First-principles data

a single Ge vacancy in the near-interface region of SiO$_{2}$ on (001)-oriented Ge (d = 2.0 Å into Ge from interface 1, 4 bonded Ge neighbours) was studied in HSE06 (remark: one site in one model; one charge is only metastable; not converged with the cell's size; this method missed its lab check), where its vertical level above valence band of Ge (charge -2 to -3) equals 1.15 eV, its relaxation energy after the vertical transition (charge -2 to -3) equals 0.10 eV, its vertical level above valence band of Ge (charge -3 to -2) equals 0.95 eV, its relaxation energy after the vertical transition (charge -3 to -2) equals 0.09 eV and its mass-weighted displacement ΔQ between the charge states (-2/-3) equals 2.4 amu^½ Å.

a vacancy on a Ge site near the interface of pseudomorphic Ge on (001) Si (d = 3.6 Å into Ge from interface 1, 4 bonded Ge neighbours) was studied in HSE06 (remark: one site in one model; this method missed its lab check), where its vertical level above valence band of Ge (charge -2 to -1) equals 0.14 eV, its relaxation energy after the vertical transition (charge -2 to -1) equals 0.13 eV and its mass-weighted displacement ΔQ between the charge states (-1/-2) equals 3.3 amu^½ Å.

a Ge vacancy near the interface of GeO2 on Ge(001) (5.1 Å into the Ge from interface 1, at a site bonded to 4 Ge) was studied in HSE06 (remark: one site in one model; not converged with the cell's size; this method missed its lab check; includes rebonding), where its vertical level above valence band of Ge (charge 0 to -1) equals 0.27 eV, its relaxation energy after the vertical transition (charge 0 to -1) equals 0.12 eV, its vertical level above valence band of Ge (charge -1 to 0) equals 0.00 eV, its relaxation energy after the vertical transition (charge -1 to 0) equals 0.15 eV and its mass-weighted displacement ΔQ between the charge states (0/-1) equals 5.1 amu^½ Å.

Within HSE06, H interstitial close to the Ge(001)/HfO$_{2}$ interface (0.2 Å into the Ge from interface 1, the upper (001) face of Ge against HfO2, bonded to 1 O at charge +1, bonded to 1 O at charge -1) (remark: one site in one model; one charge is only metastable; includes a wider rearrangement of the stack; its rebonding leaves an atom further out short of a bond; this method missed its lab check; includes rebonding) is found to have a vertical level above valence band of Ge (charge 0 to +1) of -0.41 eV, a relaxation energy after the vertical transition (charge 0 to +1) of 3.54 eV and a mass-weighted displacement ΔQ between the charge states (+1/0) of 22.3 amu^½ Å.